tungsten diffusion along the (112̄3)[11̄00] symmetric tilt grain boundary in hexagonal close-packed ruthenium | PBEsol (remark: the same calculation in r2SCAN missed its lab check) | W_Ru–V_Ru pair migration barrier along [11̄00]: 1.36 eV | W_Ru–V_Ru pair migration barrier along [112̄2̄]: 1.36 eV | migration energy of the W interstitial or interstitialcy along [11̄00]: 1.05 eV